First-principles data

At the HSE06 hybrid DFT level, RbK6O2 in Ibam, orthorhombic shows a theoretical energy gap of 0.00 eV. According to HSE06 hybrid DFT, ordered Cs0.75Rb0.25Br in Cmmm, orthorhombic has a theoretical energy gap of 5.51 eV. At the HSE06 hybrid DFT level, Li3CuSe2 in Ibam, orthorhombic shows a theoretical energy gap of 3.12 eV. According to HSE06 hybrid DFT, Ca10V6O25 in P-3, trigonal has a theoretical energy gap of 4.00 eV. According to HSE06 hybrid DFT, Cs3La2CeS6 in C2/m has a theoretical energy gap of 2.90 eV. At the r²SCAN+rVV10 level, C2H8AgAsF6N2 in Pnma, orthorhombic shows a theoretical energy gap of 2.97 eV. According to r2SCAN meta-GGA, Zr2SeS2 in C2/c has a theoretical energy gap of 0.00 eV. According to HSE06 hybrid DFT, Cd2MnI6 in P-31m, trigonal has a theoretical energy gap of 3.20 eV.